Computed values

[optB88-vdW on rev-vdW-DF2 geometries] clean Pt(111), ordered monolayer of the alcohol C10H5F17O (R-OH → RO* + ½ H2, R = 1H,1H,2H,2H-perfluorodecyl), 2.5 molecules per nm², 1 per cell (remark: this kind of calculation missed its lab check; such changes were mostly too negative; noisy by about 0.05 eV): work function change upon coating = 0.20 eV
[rev-vdW-DF2] bare RuAl(110), ordered monolayer of the sulfonic acid C18H38O3S (R-SO3H → RSO3* + ½ H2, R = octadecyl), 3.99 molecules per nm², 1 per cell (remark: this kind of calculation missed its lab check; r2SCAN+rVV10's magnetism here may be an artefact; such changes were mostly too negative): work function change upon coating = 0.18 eV
[BEEF-vdW on rev-vdW-DF2 geometries] rutile TiO2, clean (110) surface, ordered monolayer of the thiol C11H25NS (R-SH → RS* + H*, R = 11-aminoundecyl, H* on a surface anion), 2.61 molecules per nm², 1 per cell (remark: this kind of calculation missed its lab check; sensitive to the slab's thickness; such changes were mostly too negative): work function change upon coating (vacuum level shift, no band bending) = -1.34 eV
[optB88-vdW on rev-vdW-DF2 geometries] clean (1-102) facet of α-phase Al2O3, ordered monolayer of the phosphonic acid C4H11O3P (R-PO(OH)2 → RPO3H* + H*, R = butyl, H* on a surface anion), 4.11 molecules per nm², 1 per cell (remark: this kind of calculation missed its lab check; such changes were mostly too negative): work function change upon coating (vacuum level shift, no band bending) = -1.19 eV
[rev-vdW-DF2] bare Ir(111), ordered monolayer of the amine C8H19N (R-NH2 → RNH2*, R = octyl), 3.93 molecules per nm², 1 per cell (remark: this kind of calculation missed its lab check; such changes were mostly too negative): work function change upon coating = -3.11 eV
[optB88-vdW on rev-vdW-DF2 geometries] clean Al(111), ordered monolayer of the alcohol C10H5F17O (R-OH → RO* + ½ H2, R = 1H,1H,2H,2H-perfluorodecyl), 2.9 molecules per nm², 1 per cell (remark: this kind of calculation missed its lab check; such changes were mostly too negative; noisy by about 0.05 eV; a thicker slab binds a little more weakly): work function change upon coating = -0.64 eV
[r2SCAN+rVV10 on rev-vdW-DF2 geometries] Si(110), with one H on each top Si atom, ordered monolayer of the alkyne C12H5F17 (Si-H* + R-C≡CH → Si-CH=CHR*, R = 1H,1H,2H,2H-perfluorodecyl), 2.39 molecules per nm², 1 per cell (remark: this kind of calculation missed its lab check; such changes were mostly too negative): work function change upon coating (vacuum level shift, no band bending) = 0.53 eV
[rev-vdW-DF2] clean Pd(111), ordered monolayer of the phosphonic acid C4H11O3P (R-PO(OH)2 → RPO3H* + ½ H2, R = butyl), 4.36 molecules per nm², 2 per cell (remark: this kind of calculation missed its lab check; r2SCAN+rVV10's magnetism here may be an artefact; such changes were mostly too negative): work function change upon coating = -1.23 eV
[BEEF-vdW on rev-vdW-DF2 geometries] bare monoclinic HfO2(001), ordered monolayer of the carboxylic acid C13H23F3O2 (R-COOH → RCOO* + H*, R = 12,12,12-trifluorododecyl, H* on a surface anion), 3.79 molecules per nm², 1 per cell (remark: this kind of calculation missed its lab check; such changes were mostly too negative; the surface may rebuild to a lower form; includes a rearrangement of the surface): work function change upon coating (vacuum level shift, no band bending) = -0.67 eV
[optB88-vdW on rev-vdW-DF2 geometries] bare Ni(111), ordered monolayer of the carboxylic acid C12H24O2 (R-COOH → RCOO* + ½ H2, R = undecyl), 4.81 molecules per nm², 1 per cell (remark: this kind of calculation missed its lab check; such changes were mostly too negative; noisy by about 0.05 eV): work function change upon coating = -1.42 eV
[rev-vdW-DF2] clean Cu(100), ordered monolayer of the phosphonic acid C12H24F3O3P (R-PO(OH)2 → RPO3H* + ½ H2, R = 12,12,12-trifluorododecyl), 3.16 molecules per nm², 1 per cell (remark: this kind of calculation missed its lab check; such changes were mostly too negative): work function change upon coating = -0.52 eV
[r2SCAN+rVV10 on rev-vdW-DF2 geometries] bare AlN(10-10) surface, ordered monolayer of the carboxylic acid C9H18O2 (R-COOH → RCOO* + H*, R = octyl, H* on a surface anion), 2.59 molecules per nm², 2 per cell (remark: this kind of calculation missed its lab check; such changes were mostly too negative): work function change upon coating (vacuum level shift, no band bending) = -1.51 eV